orthorhombic AsGePZn (I212121, No. 24) by HSE06+D3 -> calculated band-gap energy 1.69 eV
monoclinic Bi2O12W3 (P21/c, No. 14), start: r²SCAN by GW (G0W0 from r2SCAN) -> calculated band-gap energy 4.97 eV